First-principles data

compound, space group, method, result
Mn2SrOF4, I4_1/a, r²SCAN+U, volume 13.9 Å³ per atom
Be3Pt, Pm-3n, DFT (PBE), mass per unit volume 9.05 g/cc; energy above the convex hull of competing phases 143 meV/atom; atomisation energy per atom 4.57 eV per atom; Fermi-level density of states 0.39 per eV per atom